Calculated properties

formula	system	functional	remark	result
single NbOCl2 sheet adopting the NbOI2 crystal structure	εxx = εyy = +4%, non-polar configuration with a and b of the polar phase	r2SCAN+rVV10	not checked against measurements	ΔE relative to the polar phase 353.06 meV per 8-atom cell
polar orthorhombic ZrO2 (space group 29) with cation-site Ca at 3.12% and compensating O vacancies on 1.56% of the O sublattice	(111) film with εxx = εyy = -3% in the film plane, one Zr31CaO63 SQS supercell, homogeneous reversal via space group Pbcm, O atoms traversing the cation planes	HSE06 on r2SCAN+rVV10 geometries	not checked against measurements	transition-state energy for polarization switching, relative to the initial polar state 140.0 meV per formula unit
Si at the fcc Ir Σ5 (210)[001] symmetric tilt GB	ground-state solute position, one solute per 0.83 nm² of boundary	r2SCAN	-	d_min(Si-Ir) at the Si solute 2.33 Å; Bader charge of solute Si 1.39 e; Voronoi atomic volume of segregated Si 14.3 Å3
gas-phase reaction MoCl5 + HOSiH2OSiH2OH → Mo(OSiH2OSiH2OH)Cl4 + HCl	path: proton relay through the neighboring OH; second reactant: a molecular model of a pair of neighbouring silanols; surface modeled: silica	transition-state theory with Eckart tunneling on PBE0-D3(BJ)//ωB97X-D3(BJ)	not checked against measurements; the direct proton transfer may be lower; overstated, as the saddle lies below the reactants	log10 of the bimolecular rate constant in cm³/(molecule·s) at 100 °C (high-pressure limit) -15.1; log10 of the bimolecular rate constant in cm³/(molecule·s) at 200 °C (high-pressure limit) -15.6; log10 of the bimolecular rate constant in cm³/(molecule·s) at 300 °C (high-pressure limit) -15.8; log10 of the bimolecular rate constant in cm³/(molecule·s) at 400 °C (high-pressure limit) -16.0